Calculated properties

formula; system; functional; remark; κ_lat at 300 K with the defects modeled as pure mass disorder [W/m-K]; lattice thermal conductivity at 300 K with defect scattering from force-constant changes only [W/m-K]
c-Si; substitutional titanium, neutral charge state, defect density 1×10²⁰ cm⁻³; HSE06 (partly with r2SCAN force constants) + T-matrix and Boltzmann transport; "the same calculation in r2SCAN missed its lab check; from a small supercell, whose images affect the defect strongly"; 145; 83.3